When the etch step (*Si)3Si• + PF5(g) → (*Si)3SiF + PF4(g) (the dangling bond taking F from PF5) on H-terminated Si(111) (one H per surface Si atom) (1.15 nm² cell) is calculated with r²SCAN+rVV10, the Δμ⊥ per cell (initial surface → TS, outward positive) is -0.32 e Å, the transition-state Hirshfeld charge of the reacting silicon atom is 0.09 e, the transition-state Hirshfeld charge of the reacting phosphorus atom is 0.55 e, the transition-state Hirshfeld charge of the reacting fluorine atom is -0.12 e and the shift in the out-of-plane dipole per cell relative to the pre-step surface (positive toward vacuum, after reaction and loss of any volatile product) is -0.12 e Å.